Computed values

intermetallic Hf₄Co₂In₃Ga₂ (P2/m) | DFT-r2SCAN | mean Bader basin volume (Hf): 15.2 Å³ | mean Bader basin volume (Co): 16.2 Å³ | mean Bader basin volume (In): 23.8 Å³ | mean Bader basin volume (Ga): 20.1 Å³